Calculated properties

| compound | system | theory | remark | electric quadrupole interaction constant C_Q(⁶⁷Zn) [MHz] |
|---|---|---|---|---|
| InGaZnO₄ (amorphous, low density, 5.24 g/cm³) | Zn atom (bonded to 4 O; 2.62 Å from the defect) at an O vacancy holding one H (charge +1; as H on metal; the missing O was bonded to 2 Ga and 1 Zn; nearest metals Ga at 1.8 Å, Ga at 1.9 Å, Zn at 2.6 Å, Zn at 3.0 Å and Zn at 3.2 Å) | HSE06 on r²SCAN geometries | such values missed their lab check; a learned potential made the glass | -40.0 |